DFT results

We ran PBE0 on Al2Se2Te (I41md) and found that its calculated E_gap is 4.0 eV.
When AuTi2 (I4/mmm) is calculated with MS-B86bl, the volume is 17 Å^3/atom.
We ran PET-OMat-S (machine-learned potential) on NaKRbP (P63mc) and found that its volume is 34 Å^3/atom.
We ran HSE06+D3(BJ) on YFBr2 (Immm) and found that its calculated E_gap is 4.7 eV.